First-principles data

formula & space group & case & theory & remark & result \\
\hline
MoSi2 & I4/mmm & dissolved Mn, rich limits set by the pure elements or spontaneous vacancies, ignoring other compounds & optB86b-vdW on r2SCAN geometries & the same calculation in r2SCAN missed its lab check; may not be converged with the cell's size; this route is in doubt & equilibrium activation energy of diffusion by Mo vacancies, from its most stable site (Mo-rich) 9.39 eV; equilibrium activation energy of diffusion by Mo vacancies, from its most stable site (Si-rich) 8.01 eV \\
Mo$_{3}$Al & #223 & Zr in solid solution, rich limits set by the pure elements or spontaneous vacancies, ignoring other compounds & RPBE on r2SCAN geometries & the same calculation in r2SCAN missed its lab check; this route is in doubt & equilibrium activation energy of diffusion by Mo vacancies, from its most stable site (Mo-rich) 6.13 eV; equilibrium activation energy of diffusion by Mo vacancies, from its most stable site (Al-rich) 5.82 eV \\
MoN & Pnma & dissolved Zr, rich limits set by the pure elements or spontaneous vacancies, ignoring other compounds & optB86b-vdW on r2SCAN geometries & the same calculation in r2SCAN missed its lab check; the perfect host can distort, which makes this less sure; this route is in doubt & equilibrium activation energy of diffusion by Mo vacancies, from its most stable site (Mo-rich) 3.92 eV; equilibrium activation energy of diffusion by Mo vacancies, from its most stable site (N-rich) 2.84 eV \\
trimolybdenum silicide & #223 & Al in solid solution, rich limits set by the pure elements or spontaneous vacancies, ignoring other compounds & DFT-r2SCAN & this method missed its lab check; this route is in doubt & equilibrium activation energy of diffusion by Mo vacancies, from its most stable site (Mo-rich) 6.39 eV; equilibrium activation energy of diffusion by Mo vacancies, from its most stable site (Si-rich) 4.18 eV \\
dimolybdenum carbide & #60 & Pt in solid solution, rich limits set by the pure elements or spontaneous vacancies, ignoring other compounds & PBEsol on r2SCAN geometries & the same calculation in r2SCAN missed its lab check & equilibrium activation energy of diffusion by Mo vacancies, from its most stable site (Mo-rich) 5.32 eV; equilibrium activation energy of diffusion by Mo vacancies, from its most stable site (C-rich) 5.02 eV \\
MoP & P-6m2 & dissolved K, rich limits set by the pure elements or spontaneous vacancies, ignoring other compounds & RPBE on r2SCAN geometries & the same calculation in r2SCAN missed its lab check; this route is in doubt & equilibrium activation energy of diffusion by Mo vacancies, from its most stable site (Mo-rich) 5.36 eV; equilibrium activation energy of diffusion by Mo vacancies, from its most stable site (P-rich) 4.10 eV \\